Crystal & System & Functional & Remark & Result \\
\hline
Si(100)-(2×1), with one OH and one H on each dimer, and every OH on the same side of the row & etch step (*Si)2(*SiH)Si(OH) + HBr(g) → (*Si)2(*SiH)SiBr + H2O(g) (HBr replacing OH), 1.18 nm² cell & r2SCAN+rVV10 & this method missed its lab check on barriers; a higher saddle may lie on the way; the saddle covers only a later part of the step; the surface is metastable, as it has a lower form & reaction barrier with respect to the adsorbed reactant 0.49 eV \\
(100)-oriented germanium (2×1 surface, 1 SH + 1 H on each dimer, all SH on one side of the dimer row) & etch step (*Ge)2(*GeH)Ge(SH) + HCl(g) → (*Ge)2(*GeH)GeCl + H2S(g) (HCl replacing SH), at the Ge that starts bonded to S at 2.27, Ge at 2.45, Ge at 2.46 and Ge at 2.51 Å, whose 2.27 Å bond breaks, 1.28 nm² cell & rev-vdW-DF2//r2SCAN+rVV10 & r2SCAN+rVV10 missed its lab check on barriers & reaction barrier measured from the adsorbed initial state 0.67 eV; ΔE‡ measured from the separated reactants 0.29 eV; Ea,rev (from adsorbed products) 0.67 eV \\
Si40C44H60 model of a-SiC:H at 42 at% H & reaction Si-CH3 + H2S → Si-SH + CH4 of one molecule with one Si-CH3 bond, at the bond with the lowest transition state found & PBE0-D3(BJ) on r2SCAN+rVV10 geometries & barely checked against measurements; the glass is a bond-switching model; probably about 0.2 eV too low, to judge by coupled cluster on molecules & energy barrier relative to the most stable pre-reaction complex at the bond 1.98 eV \\
SiO2 (amorphous, OH coverage 4.1 nm⁻²) & reaction O-H* + O-Ga(OH)2* → (O)2Ga(OH)* + H2O (condensation; following O-H* + GaMe3 → O-GaMe2* + CH4 and then O-GaMe2* + H2O → O-GaMe(OH)* + CH4 and then O-GaMe(OH)* + H2O → O-Ga(OH)2* + CH4; the grafted Ga is bonded to one O and one OH of the surface), 1.45 nm² cell & r2SCAN+rVV10 & not checked against measurements; one patch of a glass that a learned potential made & reaction barrier 0.40 eV; activation barrier for the reverse reaction, starting from the adsorbed products 0.75 eV; overall activation energy (maximum energy increase from any state to any later state, including desorption) 1.08 eV \\